When HfTa3Ga2 [Fmm2] is calculated with r2SCAN, the heat of formation is -0.4 eV atom⁻¹.

When BaSr8Ca4 [I4/m] is calculated with r2SCAN, the heat of formation is 0.0 eV atom⁻¹.

When LaHfRh [Pnma] is calculated with r2SCAN+rVV10, the heat of formation is -0.5 eV atom⁻¹.

When YNi4P2 [P42/mnm] is calculated with PBEsol, the heat of formation is -0.9 eV atom⁻¹.